First-principles data

We ran r2SCAN on LaAuSb (space group P63/mmc) and found that its density is 9.34 g/cm³, its cohesive energy is 4.42 eV/atom and its states at Fermi level is 0.037 per eV per atom.

When Ni2SrBaO4 (space group C2/m) is calculated with r2SCAN, the density is 5.53 g/cm³, the energy above competing phases is 259 meV/atom and the cohesive energy is 4.88 eV/atom.

When Al3AgS5 (space group P1) is calculated with r2SCAN+rVV10, the density is 3.07 g/cm³, the energy above competing phases is 20 meV/atom and the cohesive energy is 4.39 eV/atom.

When ThHO (space group F-43m) is calculated with PBE, the density is 9.55 g/cm³, the energy above competing phases is 144 meV/atom, the cohesive energy is 5.93 eV/atom and the states at Fermi level is 0.64 per eV per atom.

We ran PBE on K2Ni3Se4 (space group Fddd) and found that its density is 4.33 g/cm³, its energy above competing phases is -48 meV/atom and its cohesive energy is 3.58 eV/atom.

When Th2GdSbAs2 (space group P63/mmc) is calculated with r2SCAN+rVV10, the density is 8.78 g/cm³, the energy above competing phases is 66 meV/atom, the cohesive energy is 5.77 eV/atom and the states at Fermi level is 0.44 per eV per atom.

When ThSbI (space group Pnma) (treated as non-magnetic) is calculated with r2SCAN+rVV10, the density is 7.98 g/cm³ and the cohesive energy is 4.51 eV/atom.

When OsULiO6 (space group P-31c) is calculated with r2SCAN+U, the density is 8.52 g/cm³.

When WBeCl5 (space group C2/m) is calculated with r2SCAN+U+rVV10, the density is 3.38 g/cm³ and the energy above competing phases is 29 meV/atom.

When Ni2TaTe3 (space group P21/m) is calculated with r2SCAN+rVV10, the density is 8.28 g/cm³, the energy above competing phases is 2 meV/atom, the cohesive energy is 4.66 eV/atom and the states at Fermi level is 0.38 per eV per atom.

When Al2CuNi (space group Fm-3m) is calculated with PBE, the density is 5.79 g/cm³, the energy above competing phases is 27 meV/atom, the cohesive energy is 4.22 eV/atom and the states at Fermi level is 0.23 per eV per atom.

We ran r2SCAN on Al2MgSe4 (space group P3m1) and found that its density is 4.01 g/cm³, its energy above competing phases is 53 meV/atom and its cohesive energy is 3.83 eV/atom.